First-principles data

Task: estimate the r2SCAN+rVV10 result for CdAs2 (cadmium diarsenide) [I4_122].
Answer: ΔE for Cd(s) release 0.39 eV per Cd atom